Calculated properties

PBEsol on r2SCAN geometries gives Sb solute in orthorhombic ZrSi2 [Cmcm] (chemical potentials bounded by the elemental phases or spontaneous vacancy formation, competing compounds not considered) (remark: not checked against measurements) an activation energy for interstitial diffusion at equilibrium under Zr-rich conditions, referenced to the most stable site of 6.41 eV and an activation energy for interstitial diffusion at equilibrium under Si-rich conditions, referenced to the most stable site of 5.27 eV.